Computed values

GaLiSSe in P-3m1, #164, with the lattice vectors of InGaSSe
functional: PBE+D3(BJ)
remark: doubtful: the gap is so narrow that the bands may be crossed or inverted
calculated energy gap: 0.05 eV

AlAs (aluminum arsenide)
functional: HSE06@PBE
calculated energy gap: 2.14 eV
observed: band gap 2.16 eV (approximate)